{"formula": "TiTaN2", "sg": "P-3m1", "xc": "LDA", "electronic density of states near the Fermi level (within about 0.4 eV) [states/eV per atom]": 0.545}
{"formula": "ZrSnSe4", "sg": "Imma", "xc": "PBE", "electronic density of states near the Fermi level (within about 0.4 eV) [states/eV per atom]": 0.280}
{"formula": "Pt5Au3", "sg": "I4/mmm", "xc": "PBE", "electronic density of states near the Fermi level (within about 0.4 eV) [states/eV per atom]": 0.934}
{"formula": "TiFeSb", "sg": "F-43m", "case": "Zr substituting for Ti, 1 in 8", "xc": "PBEsol", "electronic density of states near the Fermi level (within about 0.4 eV) [states/eV per atom]": 0.950, "electron spin polarization in an energy window around E_F [%]": -59.62, "total magnetic moment per cell [Bohr magnetons]": 7.448, "highest spin magnetic moment among all atomic sites [Bohr magnetons]": 1.161}
{"formula": "NbV2WSi8", "sg": "Pmmm", "xc": "r2SCAN", "electronic density of states near the Fermi level (within about 0.4 eV) [states/eV per atom]": 0.316}
{"formula": "hexagonal YPdAl", "sg": "P-62m", "xc": "r2SCAN", "electronic density of states near the Fermi level (within about 0.4 eV) [states/eV per atom]": 0.636}
{"formula": "KNa4Ba", "sg": "P-6m2", "case": "neutral Ba vacancy, 36-atom cell", "xc": "PBEsol", "electronic density of states near the Fermi level (within about 0.4 eV) [states/eV per atom]": 0.724}
{"formula": "EuGe2-type BaSi2", "case": "neutral interstitial Si, 54 atoms per supercell", "xc": "r²SCAN+D4", "electronic density of states near the Fermi level (within about 0.4 eV) [states/eV per atom]": 0.321}
{"formula": "NbWS4", "case": "Nb-site Ta in a sheet, site fraction 1/6", "xc": "GFN1-xTB (tight binding)", "electronic density of states near the Fermi level (within about 0.4 eV) [states/eV per atom]": 0.541}
{"formula": "Hf3ZrNb2N6", "sg": "P3m1", "xc": "PBEsol", "electronic density of states near the Fermi level (within about 0.4 eV) [states/eV per atom]": 0.336}
{"formula": "TaPtS3Se", "case": "2D form", "xc": "PBE", "electronic density of states near the Fermi level (within about 0.4 eV) [states/eV per atom]": 0.479}
{"formula": "beta-tin Si", "sg": "I4_1/amd", "xc": "PBE", "electronic density of states near the Fermi level (within about 0.4 eV) [states/eV per atom]": 0.392}
{"formula": "ordered PdSi0.25Ge0.75", "sg": "I4mm", "xc": "rSCAN", "electronic density of states near the Fermi level (within about 0.4 eV) [states/eV per atom]": 0.249}
{"formula": "PtSeTe", "sg": "P3m1", "case": "neutral Pt interstitial, 27-atom cell", "xc": "SCAN", "electronic density of states near the Fermi level (within about 0.4 eV) [states/eV per atom]": 0.351}
{"formula": "LaCu2Ge2", "sg": "I4/mmm", "case": "Ge-site Al, 25% Al-doped", "xc": "PBE", "electronic density of states near the Fermi level (within about 0.4 eV) [states/eV per atom]": 0.356}
{"formula": "AgAu7", "sg": "Fm-3m", "case": "neutral vacant Au site (next to 12 Au), 32 atoms per supercell", "xc": "r2SCAN", "remark": "doubtful", "electronic density of states near the Fermi level (within about 0.4 eV) [states/eV per atom]": 0.263}
{"formula": "hcp Cd", "sg": "P63/mmc", "case": "Ga substituting for Cd, 1 in 36", "xc": "r2SCAN", "electronic density of states near the Fermi level (within about 0.4 eV) [states/eV per atom]": 0.228}
{"formula": "HfZr3CN3", "sg": "Pmmm", "case": "Hf-site Ti, site fraction 1/4", "xc": "r²SCAN+SOC", "electronic density of states near the Fermi level (within about 0.4 eV) [states/eV per atom]": 0.306}
{"formula": "Ti2FeCo", "sg": "P4/mmm", "xc": "r2SCAN", "electronic density of states near the Fermi level (within about 0.4 eV) [states/eV per atom]": 0.509, "electron spin polarization in an energy window around E_F [%]": 54.15, "highest spin magnetic moment among all atomic sites [Bohr magnetons]": 1.176}
{"formula": "AgAl3", "sg": "Cmmm", "case": "neutral Ag on the Al site (next to 4 Ag and 8 Al), 32 atoms per supercell", "xc": "revPBE+D3(BJ)", "electronic density of states near the Fermi level (within about 0.4 eV) [states/eV per atom]": 0.357}
{"formula": "Hf4Ni7Ge6", "sg": "Im-3m", "xc": "PBEsol", "electronic density of states near the Fermi level (within about 0.4 eV) [states/eV per atom]": 0.744}
{"formula": "WNb2", "sg": "P-3m1", "case": "biaxial ε_∥ = +1% in (0001) ∥ {111}_cubic", "xc": "PBE", "electronic density of states near the Fermi level (within about 0.4 eV) [states/eV per atom]": 0.919}
{"formula": "TaS2", "case": "P substituting for S in a sheet, 1 in 24", "xc": "PBEsol", "electronic density of states near the Fermi level (within about 0.4 eV) [states/eV per atom]": 0.430}
{"formula": "Si8C7Ge", "sg": "Pm", "case": "Si-site In (site 1 of 8), site fraction 1/16", "xc": "LDA", "electronic density of states near the Fermi level (within about 0.4 eV) [states/eV per atom]": 0.016}
{"formula": "Th2Cd", "sg": "I4/mcm", "xc": "r²SCAN+SOC", "electronic density of states near the Fermi level (within about 0.4 eV) [states/eV per atom]": 1.037}
{"formula": "CuAl2-type Ta2Ni", "case": "Ni-site Zn, site fraction 1/8", "xc": "PBE", "electronic density of states near the Fermi level (within about 0.4 eV) [states/eV per atom]": 0.903}
{"formula": "CsCl-type MgAu", "xc": "PBEsol", "remark": "doubtful", "electronic density of states near the Fermi level (within about 0.4 eV) [states/eV per atom]": 0.314}
{"formula": "Ti4CN", "sg": "Cmmm", "case": "neutral vacant C site, 24 atoms per supercell", "xc": "r2SCAN", "electronic density of states near the Fermi level (within about 0.4 eV) [states/eV per atom]": 0.569}
{"formula": "Rh3Co7Ru2", "sg": "P321", "xc": "PBE", "electronic density of states near the Fermi level (within about 0.4 eV) [states/eV per atom]": 1.353, "electron spin polarization in an energy window around E_F [%]": 3.53, "highest spin magnetic moment among all atomic sites [Bohr magnetons]": 1.427}
{"formula": "PtAu4", "sg": "R-3m", "xc": "PBEsol", "electronic density of states near the Fermi level (within about 0.4 eV) [states/eV per atom]": 0.369}
{"formula": "inverse perovskite Sc3InC", "xc": "r2SCAN", "electronic density of states near the Fermi level (within about 0.4 eV) [states/eV per atom]": 0.213, "highest zone-center phonon frequency of the computed cell [1/cm]": 541.3}
{"formula": "TaNb2Co8Ni", "sg": "Pmm2", "case": "Co-site Mn (site 4 of 8), 12.5% Mn-doped", "xc": "r2SCAN", "electronic density of states near the Fermi level (within about 0.4 eV) [states/eV per atom]": 0.582, "electron spin polarization in an energy window around E_F [%]": -72.75, "highest spin magnetic moment among all atomic sites [Bohr magnetons]": 2.746}